Calculated properties

r2SCAN gives an O atom (bonded to 4 Zn; 3.21 Å from the defect) at interstitial H (charge -1; as a hydroxyl; nearest metals Zn at 2.5 Å, Zn at 2.7 Å, Zn at 2.8 Å, Ga at 2.9 Å and Ga at 3.0 Å) in amorphous Ga-Zn oxide (Ga:Zn = 1:2) (remark: not checked against measurements; a learned potential made the glass; it may ionize in a larger cell; metals trap two of the electrons, and in HSE06 such forms are almost never as stable as charge +1; without the cell's charged background, about 0.2 eV higher per unit of positive charge; with the core hole its sign may differ) an initial-state O 1s binding-energy shift (relative to its element's mean in the defect-free film) of 0.14 eV and an initial-state O 1s binding-energy shift (relative to the same atom without the defect) of 0.15 eV. r2SCAN predicts that an O atom (bonded to 2 Ga and 1 Zn; 2.37 Å from the defect) at interstitial H (charge -1; as a hydroxyl; nearest metals In at 2.6 Å, Zn at 2.6 Å, Ga at 3.0 Å, Ga at 3.0 Å and Ga at 3.1 Å) in amorphous InGaZnO4 of low density (5.24 g/cm³) (remark: not checked against measurements; a learned potential made the glass; metals trap two of the electrons, and in HSE06 such forms are almost never as stable as charge +1; without the cell's charged background, about 0.2 eV higher per unit of positive charge; with the core hole its sign may differ) has an initial-state O 1s binding-energy shift (relative to its element's mean in the defect-free film) of -0.21 eV and an initial-state O 1s binding-energy shift (relative to the same atom without the defect) of 0.06 eV. r2SCAN predicts that an O atom (bonded to 2 In and 2 Zn; 3.48 Å from the defect) at interstitial H (charge -1; as H on metal; nearest metals Zn at 1.7 Å, In at 1.9 Å, In at 2.6 Å, Zn at 2.7 Å and In at 3.0 Å) in amorphous In-Ga-Zn-O (In:Ga:Zn = 2:1:1) (remark: not checked against measurements; a learned potential made the glass; usually not the lowest form at this charge; without the cell's charged background, about 0.2 eV higher per unit of positive charge; with the core hole its sign may differ) has an initial-state O 1s binding-energy shift (relative to its element's mean in the defect-free film) of -0.27 eV and an initial-state O 1s binding-energy shift (relative to the same atom without the defect) of 0.00 eV. r2SCAN gives an O atom (bonded to 4 In; 3.73 Å from the defect) at interstitial H (charge -1; as H on metal; nearest metals In at 1.9 Å, In at 2.0 Å, In at 2.9 Å, In at 3.1 Å and In at 3.1 Å) in amorphous In2O3 (remark: not checked against measurements; a learned potential made the glass; usually not the lowest form at this charge; without the cell's charged background, about 0.2 eV higher per unit of positive charge; with the core hole its sign may differ) an initial-state O 1s binding-energy shift (relative to its element's mean in the defect-free film) of 0.27 eV and an initial-state O 1s binding-energy shift (relative to the same atom without the defect) of 0.06 eV. r2SCAN predicts that an O atom (bonded to 1 In and 3 Zn; 3.10 Å from the defect) at an O vacancy holding one H (charge +1; as H on metal; the missing O was bonded to 1 In and 3 Zn; nearest metals Zn at 1.9 Å, In at 1.9 Å, Zn at 2.1 Å, Zn at 2.6 Å and Zn at 3.3 Å) in amorphous In-Zn oxide (In:Zn = 1:1) (remark: not checked against measurements; a learned potential made the glass; without the cell's charged background, about 0.2 eV higher per unit of positive charge; with the core hole its sign may differ) has an initial-state O 1s binding-energy shift (relative to its element's mean in the defect-free film) of 0.09 eV and an initial-state O 1s binding-energy shift (relative to the same atom without the defect) of 0.08 eV. r2SCAN gives an O atom (bonded to 2 Ga; to 1 In and 2 Ga without the defect; 2.47 Å from the defect) at an O vacancy (charge 0; the missing O was bonded to 1 In and 2 Ga; nearest metals Ga at 2.0 Å, In at 2.0 Å, Ga at 2.7 Å, Ga at 3.2 Å and In at 3.5 Å) in amorphous In-Ga oxide (In:Ga = 3:1) (remark: not checked against measurements; a learned potential made the glass; with the core hole its sign may differ) an initial-state O 1s binding-energy shift (relative to its element's mean in the defect-free film) of -0.47 eV and an initial-state O 1s binding-energy shift (relative to the same atom without the defect) of 0.19 eV. r2SCAN predicts that an O atom (bonded to 4 In; 2.71 Å from the defect) at interstitial H (charge -1; as H on metal; nearest metals In at 1.9 Å, In at 2.0 Å, In at 2.7 Å, Zn at 2.9 Å and In at 3.2 Å) in amorphous In-Ga-Zn-O (In:Ga:Zn = 3:1:1) (remark: not checked against measurements; a learned potential made the glass; usually not the lowest form at this charge; includes a lasting rearrangement of the glass; without the cell's charged background, about 0.2 eV higher per unit of positive charge; with the core hole its sign may differ) has an initial-state O 1s binding-energy shift (relative to its element's mean in the defect-free film) of -0.22 eV and an initial-state O 1s binding-energy shift (relative to the same atom without the defect) of -0.01 eV. r2SCAN predicts that an O atom (bonded to 1 Ga and 3 Zn; 2.75 Å from the defect) at interstitial H (charge -1; as a hydroxyl; nearest metals Ga at 2.2 Å, Ga at 2.4 Å, Zn at 2.4 Å, Zn at 2.6 Å and Zn at 2.7 Å) in amorphous Ga-Zn oxide (Ga:Zn = 1:1) (remark: not checked against measurements; a learned potential made the glass; metals trap two of the electrons, and in HSE06 such forms are almost never as stable as charge +1; includes a lasting rearrangement of the glass; without the cell's charged background, about 0.2 eV higher per unit of positive charge; with the core hole its sign may differ) has an initial-state O 1s binding-energy shift (relative to its element's mean in the defect-free film) of 0.09 eV and an initial-state O 1s binding-energy shift (relative to the same atom without the defect) of -0.37 eV. r2SCAN gives an O atom (bonded to 4 In; 2.89 Å from the defect) at an O vacancy holding two H (charge 0; as two H on metals; the missing O was bonded to 3 In and 1 Zn; nearest metals In at 2.1 Å, In at 2.1 Å, In at 2.1 Å, In at 3.3 Å and In at 3.8 Å) in amorphous In-Ga-Zn-O (In:Ga:Zn = 4:1:1) (remark: not checked against measurements; a learned potential made the glass; includes a lasting rearrangement of the glass; with the core hole its sign may differ) an initial-state O 1s binding-energy shift (relative to its element's mean in the defect-free film) of 0.03 eV and an initial-state O 1s binding-energy shift (relative to the same atom without the defect) of -0.03 eV. r2SCAN gives an O atom (bonded to 1 In and 3 Zn; 3.14 Å from the defect) at an O vacancy (charge 0; the missing O was bonded to 2 In and 2 Zn; nearest metals In at 1.5 Å, Zn at 1.9 Å, In at 2.6 Å, Zn at 3.0 Å and Zn at 3.0 Å) in amorphous In-Zn-O with In:Zn = 1:2 (remark: not checked against measurements; a learned potential made the glass; with the core hole its sign may differ) an initial-state O 1s binding-energy shift (relative to its element's mean in the defect-free film) of 0.33 eV and an initial-state O 1s binding-energy shift (relative to the same atom without the defect) of 0.01 eV. r2SCAN predicts that an O atom (bonded to 3 In and 1 Ga; 3.33 Å from the defect) at interstitial H (charge +1; as a hydroxyl; nearest metals Ga at 2.4 Å, Ga at 2.7 Å, In at 2.7 Å, Zn at 2.8 Å and Ga at 2.9 Å) in amorphous In-Ga-Zn-O (In:Ga:Zn = 2:3:1) (remark: not checked against measurements; a learned potential made the glass; without the cell's charged background, about 0.2 eV higher per unit of positive charge; with the core hole its sign may differ) has an initial-state O 1s binding-energy shift (relative to its element's mean in the defect-free film) of 0.35 eV and an initial-state O 1s binding-energy shift (relative to the same atom without the defect) of 0.02 eV. r2SCAN gives an O atom (bonded to 2 Ga and 1 Zn; 1.76 Å from the defect) at interstitial H (charge -1; as a hydroxyl; nearest metals Zn at 2.5 Å, Zn at 2.5 Å, Zn at 2.6 Å, Zn at 2.8 Å and Zn at 3.0 Å) in amorphous In-Ga-Zn-O (In:Ga:Zn = 1:3:6) (remark: not checked against measurements; a learned potential made the glass; it may ionize in a larger cell; metals trap two of the electrons, and in HSE06 such forms are almost never as stable as charge +1; without the cell's charged background, about 0.2 eV higher per unit of positive charge; with the core hole its sign may differ) an initial-state O 1s binding-energy shift (relative to its element's mean in the defect-free film) of -0.30 eV and an initial-state O 1s binding-energy shift (relative to the same atom without the defect) of 0.05 eV. r2SCAN predicts that an O atom (bonded to 1 In and 3 Ga; to 1 In and 2 Ga without the defect; 3.09 Å from the defect) at interstitial H (charge -1; as H on metal; nearest metals Ga at 1.6 Å, In at 2.5 Å, In at 2.7 Å, Ga at 3.2 Å and Ga at 3.3 Å) in amorphous In-Ga-Zn-O (In:Ga:Zn = 3:2:1) (remark: not checked against measurements; a learned potential made the glass; usually not the lowest form at this charge; includes a lasting rearrangement of the glass; without the cell's charged background, about 0.2 eV higher per unit of positive charge; with the core hole its sign may differ) has an initial-state O 1s binding-energy shift (relative to its element's mean in the defect-free film) of 0.01 eV and an initial-state O 1s binding-energy shift (relative to the same atom without the defect) of 0.13 eV. r2SCAN gives an O atom (bonded to 2 In and 2 Zn; to 3 In and 1 Zn without the defect; 2.93 Å from the defect) at an O vacancy holding two H (charge 0; as two H on metals; the missing O was bonded to 4 In and 1 Zn; nearest metals Zn at 1.7 Å, In at 2.4 Å, In at 2.6 Å, In at 2.7 Å and In at 2.7 Å) in amorphous In-Zn-O with In:Zn = 5:1 (remark: not checked against measurements; a learned potential made the glass; with the core hole its sign may differ) an initial-state O 1s binding-energy shift (relative to its element's mean in the defect-free film) of 0.06 eV and an initial-state O 1s binding-energy shift (relative to the same atom without the defect) of 0.12 eV. r2SCAN predicts that an O atom (bonded to 1 In, 1 Ga and 2 Zn; 3.57 Å from the defect) at an O vacancy (charge 0; the missing O was bonded to 2 In and 2 Zn; nearest metals In at 1.4 Å, Zn at 1.8 Å, Zn at 2.6 Å, In at 2.6 Å and Zn at 3.1 Å) in amorphous In-Ga-Zn oxide (In:Ga:Zn = 5:1:3) (remark: not checked against measurements; a learned potential made the glass; with the core hole its sign may differ) has an initial-state O 1s binding-energy shift (relative to its element's mean in the defect-free film) of 0.39 eV and an initial-state O 1s binding-energy shift (relative to the same atom without the defect) of -0.11 eV. r2SCAN predicts that an O atom (bonded to 2 In and 2 Zn; 2.72 Å from the defect) at interstitial H (charge -1; as H on metal; nearest metals Zn at 1.7 Å, Zn at 1.7 Å, In at 2.6 Å, Zn at 2.8 Å and Zn at 3.0 Å) in amorphous In-Zn-O with In:Zn = 1:3 (remark: not checked against measurements; a learned potential made the glass; usually not the lowest form at this charge; includes a lasting rearrangement of the glass; without the cell's charged background, about 0.2 eV higher per unit of positive charge; with the core hole its sign may differ) has an initial-state O 1s binding-energy shift (relative to its element's mean in the defect-free film) of -0.06 eV and an initial-state O 1s binding-energy shift (relative to the same atom without the defect) of -0.09 eV.